Simulation summary

compound & space group & system & method & remark & isotropic ¹¹⁹Sn hyperfine coupling constant A_iso [MHz] & anisotropic ¹¹⁹Sn hyperfine coupling constant b (A∥ = a + 2b) [MHz] \\
\hline
rutile stannic oxide & P42/mnm & Ga incorporated on the Sn sublattice (Ga_{Sn}), charge 0, spin 1/2, about C2v symmetry, nucleus: Sn with 6 O at 2.05 to 2.08 Å, 4.19 Å from the atom with the most spin, mean of 4 alike & DD-PBE0 on HSE06 geometries & the isotropic part lacks core polarization & 8.46 & -0.39 \\